DFT results

With r²SCAN, we obtain for the O atom (of those within 4 Å) whose 1s level changes most at interstitial H (charge -1) in amorphous In-Zn mixed oxide with a molar In-to-Zn ratio of 1:2 (remark: such values missed their lab check; a learned potential made the glass; some sites may ionize in a larger cell; some sites aren't minima in HSE06; some sites include a lasting rearrangement of the glass; most sites probably have a lower form) an average magnitude of C_Q = e²qQ/h for ¹⁷O across 28 sites of 3.01 MHz, a min abs(C_Q) of ¹⁷O over 28 sites of 1.07 MHz, a 28-site maximum of the magnitude of C_Q = eQV_zz/h for O-17 of 6.01 MHz, a 1σ variation over 28 sites in the unsigned ¹⁷O NMR quadrupolar coupling C_Q of 1.33 MHz, a ¹⁷O C_Q magnitude (mean of the 10 sites with 2 In and 2 Zn neighbors) of 2.83 MHz and a ⟨abs(C_Q)⟩ of ¹⁷O over 3 sites bonded to 3 In of 5.50 MHz. Calculations on the O atom (of those within 4 Å) whose 1s level changes most at an O vacancy holding one H (charge -1; with two electrons trapped on metals) in a-InGaZnO (In:Ga:Zn = 1:2:1) with LAK on r2SCAN geometries (remark: such values missed their lab check; a learned potential made the glass; some sites may ionize in a larger cell; some sites aren't minima in HSE06; some sites include a lasting rearrangement of the glass; most sites are probably less stable than at charge +1) yield an average magnitude of C_Q = e²qQ/h for ¹⁷O across 28 sites of 4.03 MHz, a min abs(C_Q) of ¹⁷O over 28 sites of 0.99 MHz, a 28-site maximum of the magnitude of C_Q = eQV_zz/h for O-17 of 5.70 MHz, a 1σ variation over 28 sites in the unsigned ¹⁷O NMR quadrupolar coupling C_Q of 1.11 MHz, a ¹⁷O C_Q magnitude (mean of the 5 sites with 2 Ga and 1 Zn neighbors) of 4.65 MHz and a ¹⁷O C_Q magnitude (mean of the 5 sites with 1 In and 2 Ga neighbors) of 4.86 MHz. With HSE06 on r2SCAN geometries, we obtain for the O atom (of those within 4 Å) whose 1s level changes most at interstitial H (charge -1) in amorphous Ga-Zn mixed oxide with a molar Ga-to-Zn ratio of 1:5 (remark: such values missed their lab check; a learned potential made the glass; some sites include a lasting rearrangement of the glass; most sites probably have a lower form) a ⟨abs(C_Q)⟩ of ¹⁷O over 9 sites bonded to 4 Zn of 2.91 MHz. Calculations on the O atom (of those within 4 Å) whose 1s level changes most at an O vacancy holding one H (charge -1; with two electrons trapped on metals) in amorphous In-Ga-Zn oxide (In:Ga:Zn = 2:1:3) with r²SCAN (remark: such values missed their lab check; a learned potential made the glass; most sites may ionize in a larger cell; some sites aren't minima in HSE06; some sites include a lasting rearrangement of the glass; most sites are probably less stable than at charge +1) yield an average magnitude of C_Q = e²qQ/h for ¹⁷O across 25 sites of 3.39 MHz, a min abs(C_Q) of ¹⁷O over 25 sites of 1.45 MHz, a 25-site maximum of the magnitude of C_Q = eQV_zz/h for O-17 of 5.86 MHz, a 1σ variation over 25 sites in the unsigned ¹⁷O NMR quadrupolar coupling C_Q of 1.26 MHz, a mean ¹⁷O abs(C_Q), 3 sites bonded to 1 In, 1 Ga and 2 Zn of 2.48 MHz and a ¹⁷O C_Q magnitude (mean of the 5 sites with 1 In and 2 Zn neighbors) of 4.40 MHz. With HSE06 on r2SCAN geometries, we obtain for the O atom (of those within 4 Å) whose 1s level changes most at an O vacancy (charge +2) in amorphous In-Zn mixed oxide with a molar In-to-Zn ratio of 5:1 (remark: such values missed their lab check; a learned potential made the glass; some sites aren't minima in HSE06; some sites include a lasting rearrangement of the glass) a ¹⁷O C_Q magnitude (mean of the 8 sites with 3 In and 1 Zn neighbors) of 2.68 MHz and a ⟨abs(C_Q)⟩ of ¹⁷O over 13 sites bonded to 4 In of 2.75 MHz. Calculations on the O atom (of those within 4 Å) whose 1s level changes most at an O vacancy (charge +2) in amorphous In-Zn oxide (In:Zn = 2:1) with LAK on r2SCAN geometries (remark: such values missed their lab check; a learned potential made the glass; some sites aren't minima in HSE06; some sites include a lasting rearrangement of the glass) yield a ⟨abs(C_Q)⟩ of ¹⁷O over 4 sites bonded to 3 In of 3.78 MHz, a ¹⁷O C_Q magnitude (mean of the 9 sites with 3 In and 1 Zn neighbors) of 2.28 MHz and a ⟨abs(C_Q)⟩ of ¹⁷O over 12 sites bonded to 4 In of 2.57 MHz. Calculations on the O atom (of those within 4 Å) whose 1s level changes most at interstitial H (charge -1) in amorphous In-Ga mixed oxide with a molar In-to-Ga ratio of 1:5 with r²SCAN (remark: such values missed their lab check; a learned potential made the glass; some sites include a lasting rearrangement of the glass; most sites probably have a lower form) yield an average magnitude of C_Q = e²qQ/h for ¹⁷O across 32 sites of 5.04 MHz, a min abs(C_Q) of ¹⁷O over 32 sites of 2.29 MHz, a 32-site maximum of the magnitude of C_Q = eQV_zz/h for O-17 of 6.78 MHz, a 1σ variation over 32 sites in the unsigned ¹⁷O NMR quadrupolar coupling C_Q of 1.19 MHz, a ⟨abs(C_Q)⟩ of ¹⁷O over 14 sites bonded to 3 Ga of 5.44 MHz and a ¹⁷O C_Q magnitude (mean of the 3 sites with 2 In and 1 Ga neighbors) of 4.88 MHz. With r²SCAN, we obtain for a hydroxyl's O at interstitial H (charge -1; with two electrons trapped on metals) in amorphous In-Ga-Zn oxide (In:Ga:Zn = 10:1:1) (remark: such values missed their lab check; a learned potential made the glass; most sites may ionize in a larger cell; some sites aren't minima in HSE06; most sites include a lasting rearrangement of the glass; most sites are probably less stable than at charge +1) a ¹⁷O C_Q magnitude (mean of the 8 sites with 2 In and 1 Zn neighbors) of 5.46 MHz and a ⟨abs(C_Q)⟩ of ¹⁷O over 10 sites bonded to 3 In of 5.41 MHz. Calculations on the O atom (of those within 4 Å) whose 1s level changes most at an O vacancy (charge +2) in a-InGaZnO (In:Ga:Zn = 5:1:6) with HSE06 on r2SCAN geometries (remark: such values missed their lab check; a learned potential made the glass; some sites aren't minima in HSE06; some sites include a lasting rearrangement of the glass) yield a mean ¹⁷O abs(C_Q), 5 sites bonded to 1 In, 1 Ga and 2 Zn of 2.89 MHz and a ¹⁷O C_Q magnitude (mean of the 5 sites with 1 In and 3 Zn neighbors) of 2.38 MHz. With HSE06 on r2SCAN geometries, we obtain for a hydroxyl's O at interstitial H (charge -1; with two electrons trapped on metals) in amorphous In-Ga oxide (In:Ga = 1:2) (remark: such values missed their lab check; a learned potential made the glass; some sites may ionize in a larger cell; some sites aren't minima in HSE06; most sites include a lasting rearrangement of the glass; most sites are probably less stable than at charge +1) an average magnitude of C_Q = e²qQ/h for ¹⁷O across 33 sites of 5.82 MHz, a min abs(C_Q) of ¹⁷O over 33 sites of 2.41 MHz, a 33-site maximum of the magnitude of C_Q = eQV_zz/h for O-17 of 7.35 MHz, a 1σ variation over 33 sites in the unsigned ¹⁷O NMR quadrupolar coupling C_Q of 1.20 MHz, a ⟨abs(C_Q)⟩ of ¹⁷O over 6 sites bonded to 2 Ga of 6.69 MHz and a ⟨abs(C_Q)⟩ of ¹⁷O over 4 sites bonded to 2 In of 6.42 MHz. Calculations on the O atom (of those within 4 Å) whose 1s level changes most at an O vacancy (charge 0) in a-InGaZnO (In:Ga:Zn = 4:2:3) with LAK on r2SCAN geometries (remark: such values missed their lab check; a learned potential made the glass; some sites may ionize in a larger cell; some sites include a lasting rearrangement of the glass) yield an average magnitude of C_Q = e²qQ/h for ¹⁷O across 23 sites of 3.07 MHz, a min abs(C_Q) of ¹⁷O over 23 sites of 1.54 MHz, a 23-site maximum of the magnitude of C_Q = eQV_zz/h for O-17 of 4.76 MHz, a 1σ variation over 23 sites in the unsigned ¹⁷O NMR quadrupolar coupling C_Q of 0.99 MHz, a mean ¹⁷O abs(C_Q), 3 sites bonded to 2 In, 1 Ga and 1 Zn of 2.03 MHz and a ¹⁷O C_Q magnitude (mean of the 4 sites with 3 In and 1 Zn neighbors) of 2.32 MHz. With LAK on r2SCAN geometries, we obtain for the O atom (of those within 4 Å) whose 1s level changes most at an O vacancy (charge +2) in amorphous InGaZnO4 (remark: such values missed their lab check; a learned potential made the glass; some sites include a lasting rearrangement of the glass) an average magnitude of C_Q = e²qQ/h for ¹⁷O across 71 sites of 3.49 MHz, a min abs(C_Q) of ¹⁷O over 71 sites of 0.96 MHz, a 71-site maximum of the magnitude of C_Q = eQV_zz/h for O-17 of 6.54 MHz, a 1σ variation over 71 sites in the unsigned ¹⁷O NMR quadrupolar coupling C_Q of 1.34 MHz and a ¹⁷O C_Q magnitude (mean of the 5 sites with 2 In and 1 Ga neighbors) of 4.44 MHz.